Calculations on the reaction MoH2Cp2* → MoH2(cyclo[CCHCHCHCH])(Cp)* + H* on Mo(110) precovered with 1.7 (Cp) per nm² (in-plane cell area 1.75 nm²) with RPBE//rev-vdW-DF2 (remark: an adsorbate's ring lies on the surface, and has nearly left its metal) yield an activation barrier relative to the adsorbed reactant of 0.99 eV.